compound  symmetry  case  functional  remark  result
clean Cu(111)  -  surface Cu atom (bonded to 9 Cu, and to Si of the adsorbate; level with the adsorbate-free surface's top heavy atom; one of 3 alike) beside reacted SiI4 (split into ISi (on Cu) and 3 × I (on Cu)), adsorbate coverage of 1.14 per nm²  r2SCAN on r2SCAN+rVV10 geometries  other products may be lower  Cu Bader charge (ground state) -0.14 e; atoms-in-molecules (AIM) charge on Cu with the core vacancy present and its charge counted 0.39 e
single Cu atom on freestanding monolayer 1H-WSe2 with an O_Se substitutional defect in the upper face  -  adsorption geometry, approach from the underside  r2SCAN+rVV10  -  net atomic charge of Cu from Bader analysis 0.23 e; Hirshfeld spin moment of Cu 0.41 μ_B; total spin moment of the cell 1 μ_B; nearest-neighbor Cu–Se distance 2.36 Å; nearest-neighbor Cu–W distance 2.97 Å
dimolybdenum nitride  I41/amd, tetragonal  nitrogen-site copper (CuN)  r2SCAN  -  q_Bader(Cu) -0.81 e; local magnetic moment on Cu 0.0 μ_B; defect relaxation volume 10.9 Å3; shortest Cu-Mo interatomic distance 2.34 Å; shortest Cu-N interatomic distance 2.97 Å